formula, case, theory, remark, harm. freq. [cm-1]
α-cristobalite SiO2(101) with 2.4 OSiMe3 and 2.4 OH per nm², "band of the antisymmetric Si-C stretch of CH3 bonded to Si (mixed with the rock of CH3 bonded to Si; one mode per cell) at the reacting site after the step O-H* + SiMe3(NMe2) → O-SiMe3* + HNMe2, 1.6 nm² cell", PBEsol, such values missed their lab check in r2SCAN+rVV10; one of several forms of this termination; the product may have lower forms, 676